FeSi2 (iron silicide) (P4/mmm) by r2SCAN meta-GGA → formation energy -0.21 eV per atom; vs experiment: formation enthalpy -77.8 kJ/mol (tetragonal)
Mg3Sc4Zr intermetallic (P4/mmm) by r2SCAN meta-GGA → density 3.025 g/cm³, mean distance to the nearest neighbour 3.176 Å, lattice constant a 3.291 Å, lattice constant c 17.43 Å, mean distance from the Zr site to its 12 nearest neighbours 3.220 Å